First-principles data

formula; system; functional; remark; breaking Mo-O bond distance at the TS [Å]; magnitude of the imaginary vibrational wavenumber at the saddle point, slab kept rigid [cm⁻¹]; net atomic Bader charges summed over the adsorbate in the transition state [e]; ZPVE correction to the forward barrier height [eV]
the reaction MoO(acac)* → Mo(acac)* + O* on Mo(110); acac: acetylacetonate; rev-vdW-DF2; the barrier may be far too high, as the path may not begin at the reactant's lowest pose; 3.06; 55; -2.13; -0.01
the reaction MoO(H2O)(NH2)* → MoO(NH2)* + H2O* on Mo/N-terminated β-Mo2N(001); -; rev-vdW-DF2; the saddle is mainly another motion than the bond's breaking; 2.84; 89; -0.59; -0.05
decomposition of adsorbed MoOCl3 to adsorbed MoCl3 and adsorbed O on the silicon-terminated (10-11) face of hexagonal MoSi2; -; rev-vdW-DF2; the surface itself rearranges; 2.72; 82; -2.46; -0.01